SrHBr(001) (P4/nmm)/MoS₂(0001) (P6₃/mmc) junction by r2SCAN+rVV10 with HSE06 band edges => barrier height for holes going from SrHBr to MoS₂ -1.21 eV, barrier height for electrons going from MoS₂ to SrHBr 2.12 eV
Cu₂O(110) (Pn3̄m) covered by YGe(010) (Cmcm) by r2SCAN+rVV10 with HSE06 band edges (remark: this method failed a lab check: a barrier's change between two metals on one substrate) => Schottky barrier to the conduction band 0.617 eV, Schottky barrier to the valence band 1.34 eV
film of LaGa₂(0001) (P6/mmm) on LaAlO₃(110) (Pm3̄m) by r2SCAN+rVV10 => shortest interfacial contact distance 2.50 Å, interface dipole barrier 0.461 eV
AlGeTe₃ in R3̄, #148 by r2SCAN+rVV10, without spin-orbit coupling, over all directions => conduction-band effective mass 0.32 mₑ
film of Au(111) (Fm3̄m) on ZnS(110) (F4̄3m), coincidence cell 2 by r2SCAN+rVV10 (remark: this method failed a lab check: work of separation) => ideal work of separation 0.786 J/m2
ZnCr₂O₄(111) (Fd3̄m)/MoTe₂(0001) (P6₃/mmc) junction by r2SCAN+rVV10 with HSE06 band edges => barrier height for holes going from ZnCr₂O₄ to MoTe₂ -1.65 eV, barrier height for electrons going from MoTe₂ to ZnCr₂O₄ 1.39 eV
R-3m PtTe(0001) on Pm-3m CoAl(111), fit 3 by r2SCAN+rVV10 => ideal work of separation 2.06 J/m2, shortest interfacial contact distance 2.35 Å, junction contact potential 0.294 eV
film of ZnAs₂(100) (P2₁/c) on GaAs(100) (F4̄3m) by r2SCAN+rVV10 => ideal work of separation 0.701 J/m2, shortest interfacial contact distance 2.38 Å, interface dipole barrier -0.550 eV
Bi₂Se₃/W₀.₇₅Mo₀.₂₅Se₂ vdW heterojunction by HSE06 with r2SCAN's spin-orbit shift (remark: unreliable, as it has next to no gap) => calculated Eg(Mo₀.₂₅W₀.₇₅Se₂) 1.74 eV, calculated Eg(Bi₂Se₃) 0.915 eV
Al3Y on amorphous HfO2 by r2SCAN with HSE06 band edges (remark: a learned potential made the glass; doubtful) => Schottky barrier to the valence band 4.47 eV
AlMo electrode on a-ZrO₂ by r²SCAN (remark: a learned potential made the glass; this method failed a lab check: effective work function on HfO₂) => effective work function 3.77 eV
CaGe in contact with Ge(111) by r2SCAN with HSE06 band edges => Schottky barrier to the conduction band 0.621 eV, Schottky barrier to the valence band 0.0316 eV
Pm-3m RuAl(100) on Fm-3m PbSe(100), fit 2 by r2SCAN+rVV10 (remark: this method failed a lab check: work of separation) => ideal work of separation 3.04 J/m2
R3m BaTiO3(11-20) on P-3m1 BaMg2As2(0001) by r2SCAN+rVV10 => ideal work of separation 0.958 J/m2, shortest interfacial contact distance 1.95 Å, interface dipole barrier -0.437 eV
film of Zr₅Al₃C(101̄0) (P6₃/mcm) on YB₂(101̄1) (P6/mmm) by r2SCAN+rVV10 => ideal work of separation 2.87 J/m2, shortest interfacial contact distance 2.09 Å, junction contact potential 1.38 eV
CaMg₂Bi₂(0001) (P3̄m1) covered by Hf₃AlN(001) (Cmcm) by r2SCAN+rVV10 with HSE06 band edges (remark: this method failed a lab check: a barrier's change between two metals on one substrate) => Schottky barrier to the conduction band 0.303 eV